O<sub>6</sub>Pb<sub>2</sub>SnTi (space group No. 99) | PBE (remark: without LO-TO splitting) | highest-frequency Γ mode without LO–TO splitting 728 cm^-1
AsBaCdF (space group No. 129) | GW (G0W0 from PBE) | calculated lowest direct band-gap energy E<sub>dir</sub> 1.577 eV